- copper trifluoride [C2/m, monoclinic], +4.5% shear strain between [010] and [001]: PBEsol+D3 (remark: doubtful: the cell isn't fully relaxed) net moment 0.50 μB per atom
- alpha-manganous sulfate, -2.4% biaxial strain in the (001) plane: DFT (r2SCAN) net moment 0.83 μB per atom
- CoRu3Mn [I4mm, tetragonal], on the lattice of MnFe3Co: hybrid DFT (HSE06) net moment 1.19 μB per atom
- CuZn3Co4V4 [I4mm, tetragonal], on the lattice of V4Ru4Zn3Cu: DFT (r2SCAN) (remark: doubtful) net moment 0.24 μB per atom